Calculated properties

When three-step thermal ALD of PtSi (Pt(CH<sub>2</sub>CHCH<sub>2</sub>)<sub>2</sub>/Si<sub>2</sub>Cl<sub>6</sub>/H<sub>2</sub>) on the Si termination of PtSi(011) (axis convention b < a < c) (doses: 10 Pa for 2 s then 100 Pa for 10 s then 100 Pa for 10 s, with 5 s purges) is calculated with a mean-field microkinetic model on r2SCAN+rVV10//rev-vdW-DF2 (worse than guessing on published processes) (remark: this model missed its lab check; growth from the precursor alone may be false; the model has no sink for the precursor's carbon, so any that stays limits growth; saturation is unsure, as dense layers rebuild the surface; self-limited growth, off the film's composition, with solid C favoured), the net Pt deposition per ALD cycle at 300 °C is 1.2 atoms/nm², the net Si deposition per ALD cycle at 300 °C is 0.00 atoms/nm², the net Pt deposition per ALD cycle at 400 °C is 2.5 atoms/nm² and the net Si deposition per ALD cycle at 400 °C is 0.00 atoms/nm².